First-principles data

Calculations on MgAl2O4 (magnesium aluminate) (space group Cmcm, #63) with hybrid DFT (HSE06) (remark: doubtful: it includes the strain energy of another functional's geometry) yield a ΔEf of -3.04 eV per atom. In experiments on MgAl2O4 (spinel, Fd-3m), the formation enthalpy is -2288 kJ/mol (298 K). With PET-OMat-S (machine-learned potential), we obtain for TiRhAg2 (space group I4/mmm, #139) (under an applied pressure of 1.5 GPa) (remark: without LO-TO splitting) a highest phonon wavenumber at q = 0 (without LO–TO splitting) of 225 cm⁻¹. Calculations on Mg2La3Ga (space group Cmmm) with optB88-vdW yield a V/N of 29.3 Å3/atom. Calculations on Cs3RbAu2P2 (space group Pm) with DFT (PBEsol) yield a ΔEf of -0.46 eV per atom.